DFT results

[r2SCAN] pyrite-type PdF2, (110) facet: ionization potential = 6.04 eV
[r²SCAN+rVV10] RuIrSbTeS2 in P21, (001) surface: ionization potential = 5.05 eV